Simulation summary

When NiSeO$_{4}$ (Cmcm, orthorhombic) is calculated with r2SCAN+U+rVV10, the mass per unit volume is 4.87 g/cc and the energy above the lowest-energy combination of other phases is -76 meV atom⁻¹. In experiments on it, the density is 4.808 g/cm³ (NiSO4 type, 298 K, X-ray density, X-ray powder diffraction). We ran r2SCAN+rVV10 on Ti$_{3}$CBi (Pm$\bar{3}$m, cubic) and found that its V/N is 16 Å³ per atom. We ran r2SCAN meta-GGA on a Li$_{\mathrm{i}}$ center in TiAs (P6$_{3}$/mmc, hexagonal) and found that its binding energy E$_{b}$ of one inserted Li atom is -0.25 eV, its voltage on addition of one Li atom is -0.25 V, its relaxation volume of one Li interstitial is 7.7 Å³ and its change in total magnetic moment of the cell on adding one Li atom is 0.00 μB. We ran r2SCAN meta-GGA on a (112)-oriented CoFe$_{4}$SiB$_{2}$ surface (I4/mcm, tetragonal) and found that its work function φ is 4.2 eV. When SnHg$_{3}$Mg$_{8}$Se$_{12}$ (P1, triclinic) is calculated with HSEsol, the calculated E$_{gap}$ with SO coupling is 1.20 eV, the mass per unit volume is 4.77 g/cc and the energy above the lowest-energy combination of other phases is 69 meV atom⁻¹. When AlScCO (R$\bar{3}$m, rhombohedral) is calculated with r2SCAN meta-GGA, the shear modulus is 130 GPa and the Young's modulus is 316 GPa. When GaPt$_{5}$Sc$_{6}$ (Cmmm, orthorhombic) is calculated with r2SCAN meta-GGA, the magnetization M is 0.0 μ_B/atom. We ran r2SCAN+rVV10 on a (101)-oriented BiGdS$_{3}$ surface (Pnma, orthorhombic) (against: GaAs) and found that its VBM depth below vacuum (semi-local functional) is 6.27 eV and its semi-local DFT electron affinity (EA) is 4.31 eV. We ran an estimate of Ce³⁺'s light (r2SCAN+U ΔSCF and a learned potential's force constants) on Ca6SnO8 (Fm-3m) and found that its estimated Ce³⁺ Stokes shift is 0.24 eV and its estimated FWHM of each of the two Ce³⁺ emission bands at room temperature is 206 meV. When Cs$_{4}$TeO$_{8}$Se (P3m1, trigonal) (spin-restricted) is calculated with HSE06 hybrid DFT, the V/N is 24 Å³ per atom. When a Si$_{\mathrm{Te}}$ center in InMg$_{2}$AgTe$_{4}$ (I$\bar{4}$2m, tetragonal) is calculated with the study of a defect (r2SCAN+rVV10, against HSE06's band edges), the defect formation energy for a midgap Fermi level, minimized over the allowed atomic chemical potentials is 3.12 eV. When Ni$_{2}$N (Pnnm, orthorhombic) is calculated with r2SCAN meta-GGA (remark: the magnetic order is undecided), the site magnetic moment (max.) is 0.41 μB, the net magnetization is 0.00 T, the absolute spin polarisation at the Fermi level is 0.00 % and the energy of the lowest non-ferromagnetic order relative to the ferromagnetic state is -2 meV per magnetic atom. We ran r2SCANh on TiFeLiO$_{4}$ (Imma, orthorhombic) and found that its V/N is 10 Å³ per atom. When a (011)-oriented RhNi$_{3}$Ge$_{4}$ surface (Pm, monoclinic) is calculated with r2SCAN meta-GGA, the ΔE$_{ads}$(H$_{2}$O) at the r²SCAN level is -0.39 eV, the ΔE$_{ads}$(NH$_{3}$) at the r²SCAN level is -0.69 eV and the r²SCAN relative adsorption energy ΔΔE_ads(H$_{2}$O − NH$_{3}$) is 0.306 eV. We ran rev-vdW-DF2 on InAsSe$_{3}$ (Cmc2$_{1}$, orthorhombic) and found that its magnetization M is 0.0 μ_B/atom. When the (310) surface of Cs3Ta(O2)4 (I-42m) is calculated with r2SCAN meta-GGA (remark: perhaps lowered by a distortion), the surface energy is 0.5 J/m2. When defect chalcopyrite Al$_{2}$HgSe$_{4}$ is calculated with the study of doping limits (r2SCAN+rVV10, against HSE06's band edges), the E$_{CBM}$ − E$_{pin}$ for n-type doping is 0.20 eV and the VBM-referenced Fermi energy at the hole-doping limit is 0.75 eV. When K$_{2}$Se$_{2}$O$_{7}$ (C2/c, monoclinic) is calculated with HSE06 hybrid DFT, the calculated direct band gap is 5.43 eV and the calculated E$_{gap}$ with SO coupling is 5.35 eV. We ran HSE06 hybrid DFT on Ti$_{3}$GeO$_{8}$ (C222, orthorhombic) and found that its n-type Fermi surface complexity factor N$_{v}$*K* from HSE06 is 2.1, its HSE06 electron effective mass along the lightest direction is 0.67 m_0, its m$_{e}$* (HSE06, heaviest direction) is 13.89 m_0, its minimum vertical separation between the two lowest conduction bands near the CBM (HSE06) is 0.45 eV, its assured electron complexity factor (HSE06) is 1.8 and its assured electron density-of-states effective mass (HSE06) is 1.39 m_0. When Al$_{2}$SrTe$_{2}$Se$_{2}$ (Cccm, orthorhombic) is calculated with r2SCAN+rVV10, the formation enthalpy is -1.2 eV per atom. When Fe$_{8}$Si (I4/mmm, tetragonal) is calculated with r2SCAN meta-GGA, the calculated electronic band gap is 0.0 eV. When Sn$_{8}$Cd$_{3}$Be$_{4}$RuP$_{16}$ (P1, triclinic) is calculated with r2SCANh, the mass per unit volume is 4.55 g/cc and the energy above the lowest-energy combination of other phases is 111 meV atom⁻¹. We ran r2SCAN meta-GGA on a (0001)-oriented CsAsTeO$_{6}$ surface (P312, trigonal) and found that its surface energy is 0.3 J/m2. When a (111)-oriented NiZr$_{2}$As surface (P2$_{1}$/m, monoclinic) (spin-restricted) is calculated with r2SCAN meta-GGA, the surface energy is 1.6 J/m2.